First-principles data

Ti3Nb3Al2C4 (P3m1, trigonal), +0.5% biaxial strain in the (0001) plane by DFT (LDA) -> theoretical E_g 0.00 eV
perovskite caesium cadmium fluoride, +3% biaxial strain in the (111) plane, other dimensions held by HSE06@PBE -> theoretical E_g 5.10 eV